First-principles data

r2SCAN meta-GGA run on Ag₃PS₃ [R3c], using the Ag₃AsS₃ cell parameters finished: mean distance to the nearest neighbour = 2.274 Å, mean distance from the P site to its 3 nearest neighbours = 2.150 Å
r2SCAN meta-GGA run on CSi9 [I-4], +3% shear strain between [100] and [001] finished: mean distance to the nearest neighbour = 2.131 Å, shortest distance from Si to its first shell of neighbours = 1.932 Å, longest distance from Si to its first shell of neighbours = 2.379 Å
DFT (PBE) run on Cs₂SnBr₂I₄ [Imm2], +1.6% [001] uniaxial strain, lateral dimensions fixed finished: mean distance to the nearest neighbour = 3.110 Å, shortest distance from Cs to its first shell of neighbours = 4.177 Å, longest distance from Cs to its first shell of neighbours = 4.275 Å
DFT (PBEsol) run on monoclinic BaBiO3 [C2/m], +4.5% shear strain between [010] and [001] finished: mean distance to the nearest neighbour = 2.271 Å, shortest distance from Bi to its first shell of neighbours = 2.120 Å, longest distance from Bi to its first shell of neighbours = 2.306 Å
DFT (PBE) run on Zn₂SnGeO₆ [R3], (0001) plane strained biaxially by +2%, remaining dimensions unchanged finished: mean distance to the nearest neighbour = 1.991 Å, shortest distance from Zn to its first shell of neighbours = 2.015 Å, longest distance from Zn to its first shell of neighbours = 2.314 Å
DFT (PBEsol) run on WMoSe₄, two-dimensional crystal, strained +1% along both in-plane axes finished: mean distance to the nearest neighbour = 2.525 Å, height between the outermost atoms = 3.314 Å, shortest distance from W to its first shell of neighbours = 2.523 Å, longest distance from W to its first shell of neighbours = 2.528 Å
DFT (PBE) run on TiSTe, two-dimensional crystal, strained -2% along both in-plane axes finished: mean distance to the nearest neighbour = 2.529 Å, height between the outermost atoms = 3.185 Å, shortest distance from Ti to its first shell of neighbours = 2.393 Å, longest distance from Ti to its first shell of neighbours = 2.393 Å
DFT (PBE) run on rhenium ditelluride (ReTe₂), two-dimensional crystal finished: mean distance to the nearest neighbour = 2.705 Å, height between the outermost atoms = 3.302 Å, lattice constant a = 3.711 Å, mean distance from the Re site to its 6 nearest neighbours = 2.705 Å
r2SCAN meta-GGA run on Al₂TaVO₈ [P2], using the Al₂TaNbO₈ cell parameters finished: mean distance to the nearest neighbour = 1.864 Å, mean distance from the V site to its 6 nearest neighbours = 1.928 Å
DFT (PBE) run on InSbSeTe2, sheet finished: mean distance to the nearest neighbour = 2.949 Å, height between the outermost atoms = 6.829 Å, lattice constant a = 4.226 Å, mean distance from the In site to its 6 nearest neighbours = 2.949 Å
DFT (PBE) run on B2 AlNi, (111) plane strained biaxially by +4.5%, remaining dimensions unchanged finished: mean distance to the nearest neighbour = 2.505 Å, shortest distance from Ni to its first shell of neighbours = 2.505 Å, longest distance from Ni to its first shell of neighbours = 2.606 Å
DFT (PBE) run on PtPdSi [P3m1], +3% shear, axes [11̄00] and [0001] finished: mean distance to the nearest neighbour = 2.435 Å, shortest distance from Pt to its first shell of neighbours = 2.409 Å, longest distance from Pt to its first shell of neighbours = 2.497 Å
DFT (PBEsol) run on HgBa₂Ca₂Mn₃O₈ [P4/mmm], using the HgBa₂Ca₂Cu₃O₈ cell parameters finished: mean distance to the nearest neighbour = 2.125 Å, mean distance from the Mn site to its 4 nearest neighbours = 1.917 Å
DFT (PBEsol) run on InGa3Sb4 [P-4m2] finished: mean distance to the nearest neighbour = 2.677 Å, lattice constant a = 4.398 Å, lattice constant c = 12.44 Å, mean distance from the Sb site to its 4 nearest neighbours = 2.695 Å
DFT (PBE) run on zirconium germanate (ZrGeO₄) [Pmc2₁], using the ZrTiO₄ cell parameters finished: mean distance to the nearest neighbour = 1.891 Å, mean distance from the Ge site to its 7 nearest neighbours = 2.099 Å
PBE+D3(BJ) run on Ga₂SeS [R3m], +1.12% shear, axes [11̄00] and [0001] finished: mean distance to the nearest neighbour = 2.409 Å, shortest distance from S to its first shell of neighbours = 2.371 Å, longest distance from S to its first shell of neighbours = 2.371 Å
DFT (PBEsol) run on Pt₃Au [Pm3̄m], using the Ni₃Au cell parameters finished: mean distance to the nearest neighbour = 2.573 Å, mean distance from the Pt site to its 12 nearest neighbours = 2.573 Å
DFT (PBEsol) run on Hf₂TiSnS₈, two-dimensional crystal, strained +1.6% along both in-plane axes finished: mean distance to the nearest neighbour = 2.484 Å, height between the outermost atoms = 3.175 Å, shortest distance from Ti to its first shell of neighbours = 2.416 Å, longest distance from Ti to its first shell of neighbours = 2.460 Å
DFT (PBEsol) run on PbSn4Se5 [I4/mmm], +2.4% biaxial strain in the (001) plane, other dimensions held finished: mean distance to the nearest neighbour = 2.971 Å, shortest distance from Sn to its first shell of neighbours = 2.948 Å, longest distance from Sn to its first shell of neighbours = 3.060 Å
DFT (PBEsol) run on SnTeSe, two-dimensional crystal finished: mean distance to the nearest neighbour = 2.789 Å, height between the outermost atoms = 3.662 Å, lattice constant a = 3.868 Å, lattice constant b = 6.853 Å, mean distance from the Sn site to its 8 nearest neighbours = 3.082 Å
DFT (PBEsol) run on rubidium tetrachlorocuprate (Rb₂CuCl₄) [Cmce], (001) plane strained biaxially by +2%, remaining dimensions unchanged finished: mean distance to the nearest neighbour = 2.593 Å, shortest distance from Rb to its first shell of neighbours = 3.315 Å, longest distance from Rb to its first shell of neighbours = 3.572 Å
DFT (PBEsol) run on HgGeS₂, two-dimensional crystal finished: mean distance to the nearest neighbour = 2.476 Å, height between the outermost atoms = 4.526 Å, lattice constant a = 3.974 Å, mean distance from the S site to its 3 nearest neighbours = 2.476 Å
DFT (PBEsol) run on In₃GaSe₄ [I4̄2m], using the In₃GaTe₄ cell parameters finished: mean distance to the nearest neighbour = 2.734 Å, mean distance from the Se site to its 2 nearest neighbours = 2.560 Å
PBE+D3(BJ) run on TiPtS4 [P2/m], on the lattice of ZrPtS4 finished: mean distance to the nearest neighbour = 2.422 Å, mean distance from the Ti site to its 6 nearest neighbours = 2.455 Å